compound & space group & case & theory & remark & E_vac − EF [eV] \\
\hline
Hf₂Ni₂Ga & - & (101)-oriented film, thickness: approx. 12 Å, indexing: ordered cell, substitution: Fe for outermost Ni & HSE06 & - & 3.47 \\
MgSc₂Ir & - & (110)-oriented film, thickness: approx. 9 Å, indexing: ordered cell, substitution: Ru for outermost Ir & r2SCAN & - & 3.74 \\
monoclinic TiWSi₄ & C2/m & (100) slab, 13.6 Å thick film & PBEsol & - & 4.58 \\
tetragonal Ba₅Sr₄Mg & P4/mmm & (101) slab, 12.9 Å thick film & r2SCAN+SOC & - & 2.38 \\
hexagonal Mg₄In₃ & P6₃/m & (0001) slab, 10.6 Å thick film & HSE06 & - & 3.73 \\
tetragonal Sc₅PSe₄ & I4/m & (100) slab, 17.0 Å thick film & r2SCAN & - & 2.88 \\
orthorhombic Sc₂Pt₅Zn & Pbam & (100) slab, 8.3 Å thick film & r2SCAN+SOC & - & 3.99 \\
tetragonal YAu₂Al₂ & I4/mmm & (100) slab, 8.2 Å thick film & LDA & - & 4.35 \\
Mn3Sb2 & R-3m & (10-11) surface, 13.4 Å film & PBEsol & doubtful & 4.49 \\
CoNi2Cu5 & R3m & (11-20) surface, 6.2 Å film & r2SCAN+rVV10 & - & 4.50 \\
cubic ScAu₂Zn & Fm3̄m & (110) slab, 6.9 Å thick film & r2SCAN+D3(BJ)-ATM & - & 3.96 \\
tetragonal MgLaSn & I4/mmm & (001) slab, 8.2 Å thick film & r2SCAN+SOC & - & 2.72 \\
cubic titanium trialuminide & - & (111) slab, 9.1 Å thick film & PBEsol & - & 4.43 \\
orthorhombic Rh₃Co₇ & Amm2 & (110) slab, 5.8 Å thick film & PBEsol & - & 4.71 \\
ZrTiPdIn & P4mm & (110) surface, 12.8 Å film & HSE06 & - & 4.05 \\
tetragonal V₄MnAl & P4/mmm & (110) slab, 4.2 Å thick film & r2SCAN & - & 4.58 \\
Nb3Mo2Ru & - & (010) film, about 14 Å thick ({110} on the underlying cubic axes), with Pt for the outermost Ru & HSE06 & - & 4.47 \\
HfTiAsP & P-3m1 & (11-20) surface, 5.4 Å film & r2SCAN & - & 4.25 \\
tetragonal Hf₂VC₃ & I4/mmm & (110) slab, 9.0 Å thick film & r2SCAN & - & 3.72 \\
orthorhombic Zr₂IrPtSi₂ & Pmn2₁ & (010) slab, 13.1 Å thick film & PBEsol & - & 4.85 \\
monoclinic Fe₄ZnGa & C2/m & (100) slab, 10.5 Å thick film & HISS & - & 3.78 \\
AuCuSn3 & P-1 & (010) surface, 13.8 Å film & HSE06 & - & 4.30 \\
trigonal NbCoTe₂ & P3m1 & nanosheet, 3L & LDA & doubtful & 4.97 \\
tetragonal La₅NS₄ & I4/mmm & (100) slab, 8.1 Å thick film & r2SCAN & - & 2.63 \\